Simulation summary

Q: What does r2SCAN+rVV10 give for a metal–ferroelectric–metal stack (P4mm KNbO3 (001) film, CoAl (001) electrodes with Co termination, short-circuited) (17 cation planes thick, ending in KO, CsCl-type CoAl strained to fit the film, abrupt single-domain model, at the interface that the polarization points toward) (remark: not checked against measurements)?
A: The distance from the film's outermost cations to the electrode's first plane is 2.26 Å, the buckling of the electrode's first plane is 0.24 Å, the Bader charge of the nearer half of the electrode is 1.14 e/nm², the mean Bader charge of the film's outermost O is -1.17 e and the greatest height of the film's O beyond its outermost cations is 0.21 Å.

Task: estimate the r2SCAN+rVV10 result for (0001)-oriented wurtzite GaN between shorted (110)-oriented molybdenum electrodes (8 cation planes thick, bcc Mo strained to fit the film, abrupt single-domain model, at the interface that the polarization points toward) (remark: not checked against measurements; the film reconstructed here).
Answer: distance from the film's outermost cations to the electrode's first plane 2.47 Å, buckling of the electrode's first plane 0.16 Å, Bader charge of the nearer half of the electrode 0.41 e/nm², mean Bader charge of the film's outermost N -1.56 e and greatest height of the film's N beyond its outermost cations -0.69 Å

Task: estimate the r2SCAN+rVV10 result for a shorted capacitor of tetragonal (P4mm) BaTiO3 (001) between TiN(001) electrodes (17 cation planes thick, ending in TiO2, rock-salt TiN strained to fit the film, abrupt single-domain model, at the interface that the polarization points away from) (remark: not checked against measurements; the electrode is strained by up to 6.1%).
Answer: distance from the film's outermost cations to the electrode's first plane 2.21 Å, buckling of the electrode's first plane 0.20 Å, Bader charge of the nearer half of the electrode 2.48 e/nm², mean Bader charge of the film's outermost O -1.29 e and greatest height of the film's O beyond its outermost cations 0.13 Å

Q: What does r2SCAN+rVV10 give for a short-circuited Ru(0001)/Hf0.5Zr0.5O2(111)/Ru(0001) capacitor with a polar Pca2_1 film (6 cation planes thick, ordered alloy, hcp Ru strained to fit the film, abrupt single-domain model, polarization counted from cubic fluorite, with 1 O removed for each outermost cation at its top interface, polarized toward the top interface, at the interface that the polarization points toward) (remark: not checked against measurements)?
A: The distance from the film's outermost cations to the electrode's first plane is 2.30 Å, the buckling of the electrode's first plane is 0.28 Å and the Bader charge of the nearer half of the electrode is -6.64 e/nm².